DFT results

Task: estimate the r2SCAN+rVV10 result for TlBa₂CaCu₂O₇ [No. 123].
Answer: mean atomic volume 13.9 A^3/atom

Q: What does r2SCAN meta-GGA give for Al₂VO₄(PO₄) [No. 1]?
A: The mean atomic volume is 14.6 A^3/atom.